DFT results

Formula	Symmetry	Case	Theory	Remark	Result
NbReS₂Se₂	#187	-	r2SCAN+D3(BJ)	-	density of states within about 0.2 eV of the Fermi level 0.571 states/eV per atom; spin polarisation near the Fermi level 30.33 %; largest spin moment on one atom 0.578 μB
Pb₂SbAuTe₅	#156	-	PBE	-	density of states within about 0.2 eV of the Fermi level 0.637 states/eV per atom
Cs₂PtAuO₆	#225	at 20 GPa	r2SCAN	-	density of states within about 0.2 eV of the Fermi level 0.932 states/eV per atom
HfZrC2	P4/mmm	-	PW91	-	density of states within about 0.2 eV of the Fermi level 0.139 states/eV per atom
NbS₂ (niobium disulfide)	-	ultrathin sheet	PBE	-	density of states within about 0.2 eV of the Fermi level 0.849 states/eV per atom; mean in-plane Young's modulus of the sheet 86.71 N/m
Au₂Bi	#194	at 1.5 GPa	PBEsol	-	density of states within about 0.2 eV of the Fermi level 0.357 states/eV per atom
BiMnO₃ (bismuth manganite)	#160	-	r2SCAN+rVV10	doubtful	density of states within about 0.2 eV of the Fermi level 0.120 states/eV per atom; spin polarisation near the Fermi level 100 %
ordered Zr₀.₅Hf₀.₅S₂	#187	cell parameters taken from ZrMoS₄	PBE+D3(BJ)	doubtful	density of states within about 0.2 eV of the Fermi level 0.118 states/eV per atom
TiSi (titanium monosilicide)	#65	sheared by +3.38% between the [010] and [001] axes	r2SCAN	-	density of states within about 0.2 eV of the Fermi level 0.520 states/eV per atom; mean Fermi velocity 4.666 10⁵ m/s; energy relative to the unstrained cell 0.672 meV/atom; shear stress 0.376 GPa
AuPd₃Sn₄	#12	-	PBEsol	-	density of states within about 0.2 eV of the Fermi level 0.469 states/eV per atom
ordered ZrS₀.₅SeTe₀.₅	-	ultrathin sheet, biaxial in-plane strain ε = +1%	LDA	doubtful	density of states within about 0.2 eV of the Fermi level 0.113 states/eV per atom
Si5C3Ge2	R3m	-	TPSS	-	density of states within about 0.2 eV of the Fermi level 0.208 states/eV per atom
LiCo2Sn	Fm-3m	-	PBEsol	doubtful: the average over energy may be far from the value at the Fermi level itself, and can even change the other way	density of states within about 0.2 eV of the Fermi level 0.769 states/eV per atom
TaOs2Al	Fm-3m	on the lattice of VOs2Al	LDA	-	density of states within about 0.2 eV of the Fermi level 0.075 states/eV per atom
ordered BaZrSe₁.₅Te₁.₅	#187	-	r2SCAN	-	density of states within about 0.2 eV of the Fermi level 0.267 states/eV per atom
Mg₂ZnPb₂	#13	cell parameters taken from Mg₂ZnSn₂	r2SCAN	doubtful	density of states within about 0.2 eV of the Fermi level 0.405 states/eV per atom
Hf₄CN₂	#119	-2.4% equibiaxial strain in (100), other strain components zero	PBEsol	-	density of states within about 0.2 eV of the Fermi level 0.519 states/eV per atom; mean in-plane stress, positive in tension -14.96 GPa
ordered Ta₀.₆Nb₀.₄C	#166	-1% biaxial strain parallel to (0001)	r2SCAN	-	density of states within about 0.2 eV of the Fermi level 0.325 states/eV per atom; energy relative to the unstrained cell 4.774 meV/atom; mean in-plane stress, positive in tension -6.684 GPa
PtFe	#221	cell parameters taken from CoFe	PBE	-	density of states within about 0.2 eV of the Fermi level 1.318 states/eV per atom; mean Fermi velocity 3.667 10⁵ m/s; spin polarisation near the Fermi level -43.52 %; elastic constant C11 309.9 GPa; elastic constant C12 480.9 GPa; elastic constant C44 205.7 GPa
Hf₄ZrCN₄	#44	-1.6% biaxial strain parallel to (001)	r2SCAN	-	density of states within about 0.2 eV of the Fermi level 0.269 states/eV per atom; energy relative to the unstrained cell 11.45 meV/atom; mean in-plane stress, positive in tension -9.666 GPa
L12 lanthanum tristannide	#221	-	PBEsol	doubtful: the k-mesh, or the interpolation on it, may be too coarse	density of states within about 0.2 eV of the Fermi level 0.623 states/eV per atom; mean Fermi velocity 5.906 10⁵ m/s
Ag₃BO₃ (silver orthoborate)	#155	under uniaxial strain of -2.4% in the [0001] direction	LDA	doubtful: the average over energy may be far from the value at the Fermi level itself, and can even change the other way	density of states within about 0.2 eV of the Fermi level 0.222 states/eV per atom
HfWSe2Te2	P3m1	-	rev-vdW-DF2	-	density of states within about 0.2 eV of the Fermi level 0.293 states/eV per atom
IrCu2Al3	Fmm2	at 3 GPa	revPBE	-	density of states within about 0.2 eV of the Fermi level 0.337 states/eV per atom